Computed values

Compound  Case  Theory  Remark  Conversion energy ΔE_conv [eV]
clean (1̄11) facet of m-HfO₂  reaction Hf* + ZrCl4(g) → [1 Zr in Hf's place]* + HfCl4(g) at a top Hf atom (originally bonded to 6 O), 1.31 nm² cell  ωB97M-V//r2SCAN+rVV10  not checked against measurements  -0.03